DFT results

formula & symmetry & case & functional & remark & result \\
\hline
C1b AuMnSb & - & - & r2SCAN meta-GGA & not the ground state & calculated bandgap energy 0.00 eV \\
In$_3$GaTeSe$_3$ & #156 & +1.2% equibiaxial strain in (0001) & PBE+D3(BJ) & - & perpendicular strain ε$_⊥$ along the (0001) normal -0.909 % \\
TiSi$_3$O$_8$ & #5 & - & DFT (PBEsol) & - & heat of formation -2.91 eV atom⁻¹ \\
Nb$_3$HfO$_8$ & #71 & - & r²SCAN+rVV10 & - & heat of formation -3.04 eV atom⁻¹ \\
Cd4GeSiO8 & P3m1 & - & PBEsol+D3(BJ) & - & cell volume per atom 13.2 Å³/atom \\
BeTe (beryllium telluride) & #225 & - & SCAN & - & cell volume per atom 19.0 Å³/atom \\
HgMnS$_2$ & #8 & - & DFT (PBE) & - & cell volume per atom 23.9 Å³/atom \\
Na$_4$SrS$_2$F$_2$ & #123 & - & PBE+D4 & - & m$_e$* 0.52 m_e \\